| Formula | Symmetry | Theory | P-site bond distance averaged over the first neighbor shell [Å] |
|---|---|---|---|
| AgAuC₄P₄ | P2/c | DFT (PBEsol) | 1.584 |
| C₁₈H₁₀Cl₂P₂O₄ | P2₁/c | r2SCAN+D3(BJ) | 1.768 |